{"formula": "monoclinic Ti4GeSi7", "sg": "C2, monoclinic", "case": "-3.6% uniaxial strain along [010], other dimensions held", "xc": "LDA", "computed band gap [eV]": 0.00}
{"formula": "hexagonal tungsten molybdenum telluride (WMoTe4)", "sg": "P-6m2, hexagonal", "xc": "GW (G0W0 from LDA)", "computed band gap [eV]": 0.91}